DFT results

DFT-r2SCAN predicts that Ra2ZnN2 (space group I4/mmm, No. 139) has a first-neighbor distance r(Zn–N) of 1.82 Å and a first-neighbor distance r(Ra–N) of 2.72 Å.

DFT-r2SCAN gives VRhIrZn (space group Pmm2, No. 25) a cell volume per atom of 13.5 Å^3/atom.

DFT-r2SCAN predicts that BaLa2MgO5 (space group Immm) has an energy above hull (E_hull) of 20 meV/atom, an E_coh of 6.18 eV atom⁻¹ and a crystal density of 6.15 g/cm^3.

DFT-r2SCAN gives Nb5O12F (space group Pmma, No. 51) a valence-band separation Ev1 − Ev2 of 0.00 eV.